Calculated properties

1. monoclinic NbMoS2Se2 in Cm, no. 8: HSEsol calculated energy gap 0.00 eV
2. (010)-oriented orthorhombic CdHg4SSe4 surface in Imm2, no. 44, 6.5 Å thick film: LDA (remark: doubtful: it includes the strain energy of another functional's geometry) E_surf 0.44 J m-2
3. orthorhombic Sr2Ni4Mg3Zn3 in Cmmm, no. 65: PBEsol (remark: doubtful: the cell and its end members may not have kept one structure) E_mix (ref. SrNi2Zn3 and SrNi2Mg3, both P6/mmm) 10.72 meV atom⁻¹
4. (11-20)-oriented rhombohedral BaRhPd2Ga4 surface in R-3m, no. 166, 6.4 Å thick film: PBEsol calculated energy gap 0.00 eV
5. orthorhombic Mg2AgF5 in Cmcm, no. 63, neutral v_F (site 3 of 3), supercell size: 48 atoms: GW (G0W0 from r2SCAN) calculated HOMO-LUMO gap 2.219 eV
6. tetragonal Cs2MnF5 in P4/mmm, no. 123, Zn_Mn, 1 out of 4: PBEsol (remark: not the ground state) total spin magnetic moment of the cell 11 μB, maximum site-projected spin moment 3.137 μB
7. Fr2ThI6 in P-3m1, (10-10) surface, 7.3 Å film: HSE06 ionization energy 6.22 eV
8. tetragonal TiTaMoAl in P4mm, no. 99: PET-MAD-S 1.6 (machine-learned potential) VRH shear modulus G 68.79 GPa, isotropic Young's modulus in the Voigt–Reuss–Hill (VRH) scheme 179.4 GPa, C11 236.8 GPa, C12 113.9 GPa, C13 111.0 GPa, C33 228.6 GPa
9. orthorhombic ZrFeOs2B2 in Cmmm, no. 65: WC (remark: doubtful: it includes the strain energy of another functional's geometry) E_mix (ref. ZrFe3B2 and ZrOs3B2, both P6/mmm) -9.361 meV atom⁻¹
10. trigonal Ti3TaGa2C2 in P3m1, no. 156, Cl_C (next to 6 Ti), 1 out of 8: HSE06 (remark: doubtful) energy of substitution 2.27 eV
11. KGeCl3 in P21/m, In substituting for Ge, 1 in 6: HSE06 a-axis lattice constant 5.659 angstrom, lattice parameter b 7.129 angstrom, c lattice constant 8.208 angstrom, ⟨dNN⟩ (dopant site, 3-fold coordination) 2.478 angstrom, volume change per atom 1.307 %
12. monoclinic Hf2NbSnS8 in P2/m, no. 10, P_S (next to 1 Hf and 2 Sn), 1 out of 16: optB88-vdW density of electronic states g(E) within roughly 0.4 eV on either side of the Fermi level 0.223 states/eV per atom
13. orthorhombic RuRh3Al4 in Pmmm, no. 47, neutral v_Al (next to 6 Al, 6 Rh and 2 Ru), 32-atom supercell, elemental reference states: r2SCAN formation energy E_f 4.05 eV
14. hexagonal Ba3AlN3 in P63/m, no. 176, neutral v_Al, 42-atom supercell, elemental reference states: vdW-DF-cx (remark: doubtful: it includes the strain energy of another functional's geometry) formation energy E_f 5.99 eV
15. (100)-oriented orthorhombic Pd4Ge surface in Cmmm, no. 65, 8.0 Å thick film: r2SCAN density of electronic states g(E) within roughly 0.2 eV on either side of the Fermi level 0.366 states/eV per atom
16. BaCu2P2 in I4/mmm: r2SCAN+SOC density of electronic states g(E) within roughly 0.2 eV on either side of the Fermi level 0.496 states/eV per atom
17. (11-20)-oriented trigonal ZrNbCGe surface in P-3m1, no. 164, 6.5 Å thick film: r2SCAN+rVV10 (remark: doubtful: it includes the strain energy of another functional's geometry) E_surf 2.44 J m-2
18. NbPtAu in Cmcm, (001) surface, 9.2 Å film: LDA density of electronic states g(E) within roughly 0.2 eV on either side of the Fermi level 0.898 states/eV per atom
19. (010)-oriented monoclinic Pb3SnSe2Te2 surface in Cm, no. 8, 8.8 Å thick film: HISS ionization energy 5.09 eV
20. hexagonal ScAuAl in P-62c, no. 190, Zn_Au (next to 6 Al and 3 Sc), 1 out of 12: r2SCAN density of electronic states g(E) within roughly 0.4 eV on either side of the Fermi level 0.380 states/eV per atom
21. monoclinic Cr15Sb in Cm, no. 8, middle impurity pair: r2SCAN density of electronic states g(E) within roughly 0.4 eV on either side of the Fermi level 0.878 states/eV per atom
22. trigonal CsLaPbF6 in P3, no. 143, neutral La_i, 27-atom supercell, elemental reference states: PBEsol formation energy E_f -0.51 eV
23. (010)-oriented orthorhombic CaPb2Te3 surface in Immm, no. 71, 9.6 Å thick film: HSE06 electron affinity 3.23 eV
24. CdHg3Te4 in R3m, (11-20) surface, 9.2 Å film: HISS (remark: doubtful: the cells may differ in a second way, such as a distortion that only some of them made, so their differences needn't come from the stated change) electron affinity 3.95 eV